DFT results

r²SCAN on HSE06 geometries predicts that an oxygen–aluminum defect pair (O_C–Al_C) in diamond (carbon) (charge -2, spin 1/2, about C1 symmetry, nucleus: C with 3 C at 1.48 to 1.49 Å, with the most spin) has a net spin on the atom (in its Voronoi cell) of 0.598 electrons. r2SCAN predicts that Ge interstitial at the perfect screw dislocation in cubic elemental silicon in Fd-3m, No. 227 (Burgers vector 1/2⟨110⟩, line along ⟨110⟩, core structure: glide set, reconstructed with a double period, one defect per 15.4 Å of line) (remark: not checked against measurements) has a transition level above the bulk valence band (0/-1, at the core) of 0.52 eV and a transition level above the bulk valence band (+2/0, in the bulk) of 0.42 eV. r2SCAN gives the 13 O atoms (those within 4 Å of the defect) at an O vacancy holding one H (charge +1; as H on metal; the missing O was bonded to 2 In and 2 Zn; nearest metals Zn at 2.0 Å, Zn at 2.0 Å, In at 2.2 Å, In at 2.9 Å and Zn at 3.2 Å) in amorphous ternary oxide containing indium and zinc in a mole ratio of 1 to 5 (remark: not checked against measurements; a learned potential made the glass; without the cell's charged background, about 0.2 eV higher per unit of positive charge) a mean initial-state O 1s binding-energy shift (relative to the same atoms without the defect) of 0.13 eV. rev-vdW-DF2 predicts that IrF6(ad) → IrF5(ad) + F(ad) on Al/Ir-terminated IrAl(110) precovered with C2H5 at 3.9 × 10¹⁴ cm⁻² (supercell area of 1.02 nm²) (remark: this method missed its lab check on clean surfaces' barriers) has an activation barrier from the adsorbed reactant of 0.03 eV and an energy of the transition state relative to the gas-phase reactant of -4.75 eV. RPBE//rev-vdW-DF2 gives the reaction ScBr3* → ScBr2* + Br* on Al/Sc-terminated Al3Sc(111) precovered with 8.6 CH3 per nm² (1.16 nm² cell) (remark: the layer rearranges into a higher form than its reference, and a lower one may exist; the barrier may be too high, as the path starts above the reactants' lowest state; the saddle has no imaginary mode on a rigid slab) an activation barrier from the adsorbed reactant of 2.70 eV. HSE06 predicts that an yttrium–fluorine defect pair (Y_Hf–F_O) in monoclinic hafnium dioxide in P21/c, No. 14 (charge +1, spin 1/2, on the O site with 3 Hf at a mean 2.08 Å, about C1 symmetry, nucleus: F with 2 Hf at 2.11 to 2.26 Å and 1 Y at 2.23 Å, part of the defect, 2.82 Å from the atom with the most spin) has a net spin on the atom (in its Voronoi cell) of 0.001 electrons and a net p spin on the atom (in its PAW sphere) of 0.001 electrons. HSE06 predicts that As on Ge's site next to a vacancy of Ge in diamond-cubic Ge in Fd-3m (net spin 1 μB at charge 0 and 0 μB at charge -1) (remark: the spin is unsure; depends on the cell's size; such values missed their lab check) has a relaxation energy (charge 0, from the geometry of charge -1) of 0.08 eV, a Huang Rhys factor (charge 0, from the geometry of charge -1) of 7.3, an effective phonon energy (charge 0, along the 0/-1 configuration coordinate) of 11 meV, a relaxation energy (charge -1, from the geometry of charge 0) of 0.13 eV, a Huang Rhys factor (charge -1, from the geometry of charge 0) of 9.9 and an effective phonon energy (charge -1, along the 0/-1 configuration coordinate) of 13 meV. r2SCAN gives an O atom (bonded to 3 Ga; to 2 Ga and 1 Zn without the defect; 3.33 Å from the defect) at an O vacancy with two H 2.7 and 4.2 Å away (charge +2; as one H on metal and a hydroxyl; the missing O was bonded to 3 Ga; the metals nearest to the vacant site are Ga at 2.0 Å, Ga at 2.1 Å, Ga at 2.4 Å, Ga at 2.8 Å and Ga at 3.4 Å) in amorphous ternary oxide containing gallium and zinc in a mole ratio of 5 to 1 (remark: such values missed their lab check; a learned potential made the glass) a quadrupole coupling C_Q of ¹⁷O of 5.23 MHz and a field-gradient asymmetry η of 0.55.